According to HSE06, ZrAgAl (P-6m2, no. 187) (-0.75% uniaxial deformation along [0001]) has a calculated band gap E$_g$ of 0.0 eV.
According to B3PW91, K2SBr6 (Fm-3m) has a calculated band gap E$_g$ of 2.6 eV.
According to r2SCAN+SOC, Au$_3$Ag (Pmm2, no. 25) (at a pressure of 3 GPa) has a calculated band gap E$_g$ of 0.0 eV.
According to LDA, ScCo2BSi (I4mm) has a calculated band gap E$_g$ of 0.0 eV.